La₂MgNbO₆ (P2₁/c), Cl at an interstitial site | DFT (r2SCAN) | Δμ_tot of the cell upon incorporation of a single Cl atom -3 Bohr magnetons
MnAl₃ (I4/mmm), (112)-oriented surface | DFT (r2SCAN) | ΔE_ads of undissociated N₂ at the r²SCAN level -0.17 eV
ordered In₀.₅Al₀.₅N (Pna2₁), (010)-oriented surface | r²SCAN+rVV10 | surface energy σ 2.2 J m⁻²
Mo₂Pd₃ (C2/m), (203̄)-oriented surface | DFT (r2SCAN) | surface energy σ 1.9 J m⁻²